DFT results

Compound; Symmetry; Case; Functional; Remark; Result
HfZrO4; Pc, no. 7; substitutional C impurity at the O site, O position, neighbour shell 2 Hf + 2 Zr averaging 2.19 Å, spin moment 1 μB at q = -1, 0 μB at q = -2; DD-r2SCAN; "one charge is never the lowest (negative U); such values missed their lab check"; "vertical emission energy for radiative electron capture at charge state -1 1.89 eV; vertical optical transition energy for electron ionization at q = -2 3.99 eV"
amorphous phase of In-Ga-Zn-O with 5:1:6 cation stoichiometry; -; "O atom (bonded to 2 In and 1 Zn; 3.93 Å from the defect) at an O vacancy holding two H (charge 0; as two H on metals; the missing O was bonded to 4 Zn; nearest metals Zn at 1.9 Å, Zn at 1.9 Å, Zn at 1.9 Å, Zn at 2.2 Å and Ga at 3.5 Å)"; HSE06 on r2SCAN geometries; "such values missed their lab check; a learned potential made the glass"; nuclear quadrupole coupling constant C_Q of ¹⁷O 4.24 MHz
near-interface Ge dangling bond with three Ge back-bonds at GeO2/Ge(001); -; 1.5 Å into the Ge from interface 2, total charge 0, reaction: Ge• + H2O → Ge-OH + H; r²SCAN; "one path at one site in one model; the end is hardly a minimum; the climb out of an intermediate well exceeds this barrier; more than one step, with one saddle converged; not checked against measurements"; activation energy for the reverse reaction, Ea,r 0.01 eV
Ca,Ta-codoped polar orthorhombic Hf0.5Zr0.5O2 (Pca2₁) with 6.25% Ca and 12.5% Ta on the cation sites; -; zero external stress, random alloy modelled by one Hf13Zr13Ta4Ca2O64 SQS; HSE06; -; "εr^S (static, mean) 24.6; εa at fixed strain (static, long axis) 20.8; strain-clamped static dielectric constant εbb 27.2; static dielectric constant along the polar c axis at fixed strain 25.8"
layer of adsorbed AlCl on aluminum-terminated Ni2Al3 (10-11); -; A = 1.21 nm²; optB88-vdW//rev-vdW-DF2; not checked against measurements; "average E_ads at 0.8 adsorbates/nm², negative for exothermic adsorption -2.19 eV; average E_ads at 5.8 adsorbates/nm², negative for exothermic adsorption -2.03 eV; average E_ads at 8.3 adsorbates/nm², negative for exothermic adsorption -1.92 eV; average E_ads at 9.9 adsorbates/nm², negative for exothermic adsorption -1.79 eV"
aqueous cleavage of the Si-C bond of SiF3-CH2F (a cluster model of a low-k film, as made or after a plasma) by HF; -; 3 additional explicit water molecules, 1 M etchant, associative mechanism; PBE0-D3(BJ)/SMD//B3LYP-D4; this method missed its lab check; "overall free-energy barrier ΔG‡ (25 °C, largest climb from the reactants or any earlier minimum, even an off-pathway one) 131.8 kJ mol⁻¹; log10 k (Eyring, per bond, k in s⁻¹, 25 °C, 1 M etchant) -10.3"
B-Nb2O5; -; substitutional Br impurity at the O site, site 4e (2 × Nb, mean bond length 1.93 Å); HSE06; "the host's gap is unsure; this method missed its lab check"; "(0/+1) donor level above the valence band 3.86 eV; (0/+1) donor level below the conduction band 0.22 eV"
β-Si3N4; P63/m; Rh on Si's site, charge 0, spin 1/2, about Cs symmetry, nucleus: Si with 4 N at 1.71 to 1.75 Å, 2.96 Å from the atom with the most spin, mean of 2 alike; PBEsol on HSE06 geometries; -; atomic spin population (Voronoi partitioning) 0.004 electrons
oxygen vacancy near the interface between nitrided SiO2 and the polar faces of 4H-SiC; -; 2.1 Å into the amorphous SiO2 from interface 1, the Si face, (0001), of 4H-SiC against nitrided SiO2, total charge 0, reaction: Si-Si + HF → Si-F + H-Si; HSE06; "one path at one site in one model; an end point may not be fully relaxed; not checked against measurements"; "ΔE‡ (forward) 0.98 eV; activation energy for the reverse reaction, Ea,r 3.32 eV; reaction energy (negative = exothermic) -2.34 eV"
amorphous InZnO_x (In/Zn = 1/5); -; "In atom (bonded to 6 O; 3.59 Å from the defect) at an O vacancy (charge 0; the missing O was bonded to 4 Zn; nearest metals Zn at 1.6 Å, Zn at 1.7 Å, Zn at 1.8 Å, Zn at 2.5 Å and In at 3.0 Å)"; LAK on r2SCAN geometries; "such values missed their lab check, which had only other elements; a learned potential made the glass; it may ionize in a larger cell"; C_Q (e²qQ/h) of ¹¹⁵In -105 MHz
clean (100) surface of silicon with p(2×2) ordering of buckled dimers; -; "Cl atom (bonded to Si of the surface; one of 2 alike) of reacted MoCl5 (split into Cl3Mo (on Si) and 2 × Cl (on Si)), θ = 0.85 nm⁻²"; PBEsol ΔSCF on r2SCAN+rVV10 geometries; "not checked against measurements; other products may be lower"; chemical shift ΔEb of the chlorine 2p3/2 binding energy relative to chlorine bonded to hydrogen in HCl vapour -3.43 eV
an As vacancy near the interface of Al2O3 on Ga-terminated GaAs(001); -; 7.6 Å into the GaAs from interface 1, the upper cation-terminated (001) face of GaAs against Al2O3, at a site bonded to 4 Ga, Fermi level at the VBM of GaAs, against grey As; HSE06; "one site in one model; the defect moves or rebonds away from this site; not converged with the cell's size; not checked against measurements"; "formation energy for a defect charge of -2 5.55 eV; formation energy for a defect charge of -3 6.24 eV"
Si0.5Ge0.5(100)-(2×1), with one H on each dimer atom; -; "etch step (*Si)GeF3 + HF(g) + H2O(g) → *SiH + GeF4(g) + H2O(g) (HF breaking the last Ge-Si back bond, with H2O as the proton's relay; once the site has reacted with 2 HF), at the Ge that starts bonded to F at 1.73, F at 1.75, F at 1.75 and Si at 2.39 Å, whose 2.39 Å bond breaks, 1.22 nm² cell"; HSE06-D3(BJ)//r2SCAN+rVV10 with a ωB97M-V cluster correction; "not checked against measurements; may include the relief of strain in an etched pit; one random arrangement of the alloy"; "reaction energy from separated reactants to separated products 0.22 eV; reaction energy from separated reactants to adsorbed products -0.63 eV; energy to remove the two co-adsorbed product molecules to the gas phase 0.84 eV"
amorphous phase of In-Ga-Zn-O with 1:1:2 cation stoichiometry; -; "O atom (neighbours Zn at 1.88 Å (which has 3 O), Zn at 1.88 Å (3 O), Zn at 1.99 Å (3 O), In at 2.28 Å (5 O); 2.93 Å from the defect) at an O vacancy holding one H (charge +1; as H on metal; the missing O was bonded to 1 Ga and 2 Zn; nearest metals Ga at 1.9 Å, Zn at 1.9 Å, Zn at 2.5 Å, Ga at 3.3 Å and Zn at 3.4 Å)"; HSE06 ΔSCF on r2SCAN geometries; "not checked against measurements; a learned potential made the glass; without the cell's charged background, about 0.2 eV higher per unit of positive charge"; O 1s core-level shift (CLS) from the mean O binding energy in the pristine film 0.75 eV
dissociation of adsorbed Ir(CH2CHCH2) into Ir* and CH2CHCH2* on Ir(100); -; -; harmonic transition-state theory on RPBE//rev-vdW-DF2; an earlier saddle may be higher; "log10 of the forward rate constant in s⁻¹ at 200 °C 6.4; log10 of the forward rate constant in s⁻¹ at 300 °C 7.5; log10 of the forward rate constant in s⁻¹ at 400 °C 8.3; log10 of the backward rate constant in site⁻¹ s⁻¹ at 300 °C and unit coverages 7.9"
bare Pt(111); -; ordered monolayer of the phosphonic acid C4H11O3P (R-PO(OH)2 → RPO3H* + ½ H2, R = butyl); BEEF-vdW on rev-vdW-DF2 geometries; "not checked against measurements; a small difference, which magnifies errors; at one density or more, includes a rearrangement of the surface"; incremental reaction energy per added molecule (4.28 → 5.00 nm⁻², negative if exothermic) 0.1 eV
SiO2(101) (α-cristobalite, 4.9 single silanols/nm²); -; "band of the bend of OH bonded to La and Si (the 3rd highest in wavenumber of 3 such; one mode per cell) at the reacting site after the step La-O-H* + HfCl4 → La-O-HfCl3* + HCl (earlier: LaCp3 binds at O-H and loses Cp as CpH, then H2O replaces the grafted group's Cp with OH, releasing CpH (twice)), simulation cell of 1.6 nm²"; r2SCAN+rVV10; "such values missed their lab check in r2SCAN+rVV10; the product may have lower forms"; "ω_harm 787 1/cm; harmonic vibrational frequency upon H-to-D isotopic substitution 567 1/cm"
cubic RuAl; Pm-3m, no. 221; H-O interstitial pair, CsCl-type, 108 sites, 3.95 Å separation, no host atom shared as a neighbour, H surrounded by 2 Ru and 2 Al, O by 2 Al; PBEsol on rescaled r2SCAN geometries; not checked against measurements; binding energy of the complex (positive if association is favoured) -0.027 eV
zinc blende Al0.75Sc0.25N with As on 4.17% of the anion sites; -; stress-free, one quasi-random Al36Sc12N46As2 cell; LDA; the same calculation in HSE06 missed its lab check; calculated energy gap (counting any defect levels) 1.95 eV
diffusion of the pair of substitutional S and a vacancy on Ni sites along the Σ5 (210)[001] symmetric tilt grain boundary in CsCl-type NiAl; -; -; PBEsol; "not checked against measurements; a lower path may exist"; migration energy along [1-20] 2.50 eV
amorphous GaZnO_x (Ga/Zn = 1/5); -; "Zn atom (bonded to 4 O; 2.39 Å from the defect) at interstitial H (charge +1; as a hydroxyl; nearest metals Zn at 2.4 Å, Zn at 2.5 Å, Zn at 2.6 Å, Zn at 2.6 Å and Ga at 2.8 Å)"; HSE06 on r2SCAN geometries; "such values missed their lab check; a learned potential made the glass; the sign means little, as η is near 1"; C_Q (e²qQ/h) of ⁶⁷Zn -15.5 MHz
amorphous phase of In-Ga-Zn-O with 1:3:6 cation stoichiometry; -; "O atom (bonded to 2 Ga and 1 Zn; 3.03 Å from the defect) at an O vacancy holding one H (charge +1; as H on metal; the missing O was bonded to 4 Zn; nearest metals Zn at 2.0 Å, Zn at 2.0 Å, Zn at 2.9 Å, Zn at 2.9 Å and Zn at 3.3 Å)"; HSE06 on r2SCAN geometries; "such values missed their lab check; a learned potential made the glass"; nuclear quadrupole coupling constant C_Q of ¹⁷O 5.99 MHz
additional F atom in a-Ta4N; -; one simulated sample, most stable site, local environment of Ta at 2.06, 2.16 and 2.19 Å, neglecting zero-point motion; PBEsol on rescaled r2SCAN geometries; "not checked against measurements; a most stable site has a host atom moved to another place, and a lower one may have been missed; a learned potential made the glass"; ΔE_sol per atom from F2(g) at the lowest-energy site -2.66 eV
Ge(111) capped by a monolayer of H, one on each topmost Ge; -; etch step (*Ge)GeCl3 + H(g) → *Ge• + GeHCl3(g) (H• breaking the last Ge-Ge back bond), cell area 1.25 nm²; HSE06-D3(BJ)//r2SCAN+rVV10; "not checked against measurements; its electronic state is in doubt"; "reaction energy from the separated reactants to the separated products -0.11 eV; reaction energy from the separated reactants to the adsorbed products, before desorption -0.54 eV; product desorption energy 0.43 eV"